At the r²SCAN level, CoRuSb4 (space group C2/m) shows a decomposition energy (negative if stable) of 30 meV/atom and an electronic density of states at the Fermi level N(EF) of 0.068 per eV per atom.